Computed values

crystal	system	method	remark	pre-reaction complex (PRC) formation energy from the free gas molecule and the empty glass host [eV]
amorphous SiO2	reaction Si-O + H2S → Si-SH + H-O of one molecule with one Si-O bond, at one 1.63 Å bond picked for a low transition state, with the attacked Si bonded to 4 O, and the leaving O to 2 Si at an angle of 117° to the bond	PBE0-D3(BJ) on r2SCAN+rVV10 geometries	not checked against measurements; a learned potential made the glass	-0.26
amorphous Si₃₆N₂₂C₂₈H₅₄ (SiCN:H, [H] = 39 at.%)	reaction Si-C + H2 → Si-H + H-C of one molecule with one Si-C bond, at one 1.89 Å bond picked as typical, with the attacked Si bonded to 1 N and 3 C, and the leaving C to 4 Si at angles of 89°, 104° and 132° to the bond	PBE0-D3(BJ) on r2SCAN+rVV10 geometries	not checked against measurements; the glass is a bond-switching model	0.03
Si-rich hydrogenated amorphous silicon nitride (a-SiN:H, 13 at.% H, Si₅₂N₅₆H₁₆ supercell)	reaction Si-N + H2O → Si-OH + H-N of one molecule with one Si-N bond, at one 1.73 Å bond picked as typical, with the attacked Si bonded to 1 H, 2 N and 1 Si, and the leaving N to 3 Si at angles of 108° and 127° to the bond	PBE0-D3(BJ) on r2SCAN+rVV10 geometries	not checked against measurements; the glass is a bond-switching model; other bonds change too	-0.58
phosphosilicate glass (P/Si molar ratio 0.125, simulated as Si₃₂P₄O₇₄)	reaction Si-O + HBr → Si-Br + H-O of one molecule with one Si-O bond, at one 1.63 Å bond picked for a low transition state, with the attacked Si bonded to 4 O, and the leaving O to 2 Si at an angle of 126° to the bond	rev-vdW-DF2 on r2SCAN+rVV10 geometries	not checked against measurements; the glass is a bond-switching model	-0.32
H-containing amorphous SiOCN (11 at.% H, simulated as Si₄₀O₄₀N₁₈C₁₀H₁₄)	reaction Si-N + HCl → Si-Cl + H-N of one molecule with one Si-N bond, at one 1.72 Å bond picked as typical, with the attacked Si bonded to 2 O and 2 N, and the leaving N to 3 Si at angles of 122° and 127° to the bond	PBE0-D3(BJ) on r2SCAN+rVV10 geometries	not checked against measurements; the glass is a bond-switching model	0.53
hydrogenated amorphous silicon nitride (a-SiN:H, 20 at.% H, Si₄₄N₆₂H₂₆ supercell)	reaction Si-N + NH3 → Si-NH2 + H-N of one molecule with one Si-N bond, at one 1.71 Å bond picked as typical, with the attacked Si bonded to 4 N, and the leaving N to 3 Si at angles of 111° and 131° to the bond	rev-vdW-DF2 on r2SCAN+rVV10 geometries	not checked against measurements; the glass is a bond-switching model	1.10
amorphous-phase ZrO₂	reaction Zr-O + NH3 → Zr-NH2 + H-O of one molecule with one Zr-O bond, at one 2.05 Å bond picked as typical, with the attacked Zr bonded to 7 O, and the leaving O to 3 Zr at angles of 98° and 140° to the bond	r2SCAN on r2SCAN+rVV10 geometries	not checked against measurements; a learned potential made the glass; other bonds change too; the search is unsure in glasses with a metal; includes a lasting rearrangement of the glass	1.59
amorphous-phase La₂Si₂O₇	reaction Si-O + H2O → Si-OH + H-O of one molecule with one Si-O bond, at one 1.6 Å bond picked as typical, with the attacked Si bonded to 4 O, and the leaving O to 1 Si and 2 La at angles of 124° and 134° to the bond	rev-vdW-DF2 on r2SCAN+rVV10 geometries	not checked against measurements; a learned potential made the glass; other bonds change too; the search is unsure in glasses with a metal	-0.52
amorphous In2O3	reaction In-O + H2O → In-OH + H-O of one molecule with one In-O bond, at one 2.02 Å bond picked for a low transition state, with the attacked In bonded to 6 O, and the leaving O to 3 In at angles of 98° and 138° to the bond	r2SCAN+rVV10	not checked against measurements; a learned potential made the glass; other bonds change too; the search is unsure in glasses with a metal	-0.41
amorphous SiBCN with 8% H (modelled as Si28B24N54C8H10)	reaction B-C + H2O → B-OH + H-C of one molecule with one B-C bond, at one 1.61 Å bond picked as typical, with the attacked B bonded to 2 N and 1 C, and the leaving C to 1 B and 3 Si at angles of 102°, 110° and 132° to the bond	r2SCAN+rVV10	not checked against measurements; the glass is a bond-switching model; this glass's gap and easiest reactions may be those of defects	-0.69
organosilicate glass (SiCOH) with one methyl group to each Si (modelled as Si22C22O33H66)	reaction Si-O + HCl → Si-Cl + H-O of one molecule with one Si-O bond, at one 1.64 Å bond picked for a low transition state, with the attacked Si bonded to O at 1.61, O at 1.64, O at 1.64 and C at 1.84 Å, and the leaving O to 2 Si at an angle of 127° to the bond	PBE0-D3(BJ) on r2SCAN+rVV10 geometries	not checked against measurements; the glass is a bond-switching model	-0.48
borophosphosilicate glass with three B and two P to 14 Si (modelled as Si28B6P4O75)	reaction B-O + H2O → B-OH + H-O of one molecule with one B-O bond, at one 1.36 Å bond picked for a low product, with the attacked B bonded to 3 O, and the leaving O to 1 B and 1 Si at an angle of 149° to the bond	rev-vdW-DF2 on r2SCAN+rVV10 geometries	not checked against measurements; the glass is a bond-switching model	-0.50
hydrogenated amorphous Si network (H₁₂Si₁₀₈) in which 10% of the atoms are H	reaction Si-H + H2O → Si-OH + H2 of one molecule with one Si-H bond, at one 1.49 Å bond picked as typical, with the attacked Si bonded to H at 1.49, H at 1.49, Si at 2.30 and Si at 2.30 Å, and the leaving H to 1 Si	rev-vdW-DF2 on r2SCAN+rVV10 geometries	not checked against measurements; a learned potential made the glass; some cells of the glass have a lower form	0.48
amorphous-phase Hf₂Si₂O₅N₂	reaction Hf-O + H2O → Hf-OH + H-O of one molecule with one Hf-O bond, at one 2.21 Å bond picked for a low transition state, with the attacked Hf bonded to 6 O, and the leaving O to 3 Hf at angles of 99° and 137° to the bond	PBE0-D3(BJ) on r2SCAN+rVV10 geometries	not checked against measurements; a learned potential made the glass; other bonds change too; the search is unsure in glasses with a metal	-1.67
a-SiO₂ with OH:Si = 1:6 (Si₃₆O₇₅H₆ cell)	reaction Si-O + HCl → Si-Cl + H-O of one molecule with one Si-O bond, at one 1.64 Å bond picked for a low transition state, with the attacked Si bonded to 4 O, and the leaving O to 2 Si at an angle of 125° to the bond	r2SCAN on r2SCAN+rVV10 geometries	not checked against measurements; the glass is a bond-switching model	-0.18
carbon-bridged OSG (SiCOH) with bridging CH₂:O = 1:3 (model Si₃₂C₁₆O₄₈H₃₂)	reaction Si-C + HCl → Si-Cl + H-C of one molecule with one Si-C bond, at one 1.87 Å bond picked for a low transition state, with the attacked Si bonded to 2 O and 2 C, and the leaving C to 2 H and 2 Si at angles of 109°, 110° and 111° to the bond	r2SCAN+rVV10	not checked against measurements; the glass is a bond-switching model	-0.52